[GGA-PBE] thallium bismuth sulfide (R-3m): crystallographic density D_x = 7.11 g/cm³, ΔE vs. competing phases = -33 meV atom⁻¹, energy of cohesion = 3.09 eV atom⁻¹
[r²SCAN] Li2Sr3FeN3 (Pmmm): crystallographic density D_x = 3.81 g/cm³, ΔE vs. competing phases = 32 meV atom⁻¹, energy of cohesion = 3.67 eV atom⁻¹
[r2SCAN+rVV10] Hf₅Ag₃B (P6₃/mcm): crystallographic density D_x = 12.40 g/cm³, ΔE vs. competing phases = 162 meV atom⁻¹, energy of cohesion = 5.59 eV atom⁻¹, density of states at the Fermi level = 1.03 per eV per atom
[r²SCAN] GdCo₂Be₂ (I4/mmm): crystallographic density D_x = 7.21 g/cm³, energy of cohesion = 4.25 eV atom⁻¹, density of states at the Fermi level = 0.53 per eV per atom
[r²SCAN] HfZn₃Ga₂ (P4/mmm): crystallographic density D_x = 9.10 g/cm³, ΔE vs. competing phases = 13 meV atom⁻¹, energy of cohesion = 3.01 eV atom⁻¹, density of states at the Fermi level = 0.19 per eV per atom
[r2SCAN+rVV10] 1T-palladium disulfide (P-3m1): crystallographic density D_x = 5.38 g/cm³, ΔE vs. competing phases = 93 meV atom⁻¹, energy of cohesion = 3.78 eV atom⁻¹, density of states at the Fermi level = 0.26 per eV per atom; vs lab value: PdS2 (orthorhombic, Pbca): density = 4.71 g/cm³
[r2SCAN+U] NaMn(CO₃)₂ (P-1): crystallographic density D_x = 3.15 g/cm³, ΔE vs. competing phases = -47 meV atom⁻¹
[r2SCAN+rVV10] RbK₄As₂ (R-3m): crystallographic density D_x = 2.57 g/cm³, ΔE vs. competing phases = 34 meV atom⁻¹, energy of cohesion = 1.97 eV atom⁻¹
[r²SCAN] SrEuAs₂ (P6₃/mmc): crystallographic density D_x = 5.40 g/cm³, ΔE vs. competing phases = 12 meV atom⁻¹, energy of cohesion = 3.74 eV atom⁻¹, density of states at the Fermi level = 0.14 per eV per atom
[GGA-PBE] MnP-type platinum monogermanide: crystallographic density D_x = 13.18 g/cm³, ΔE vs. competing phases = -36 meV atom⁻¹, energy of cohesion = 5.10 eV atom⁻¹, density of states at the Fermi level = 0.27 per eV per atom
[r²SCAN] CuFeVO₅ (C2/c): crystallographic density D_x = 4.31 g/cm³, ΔE vs. competing phases = 48 meV atom⁻¹, energy of cohesion = 5.20 eV atom⁻¹
[r2SCAN+D4] zirconium trichloride (P6₃/mcm): crystallographic density D_x = 3.02 g/cm³, ΔE vs. competing phases = 8 meV atom⁻¹; vs lab value: ZrCl3 (hexagonal): density = 3 g/cm³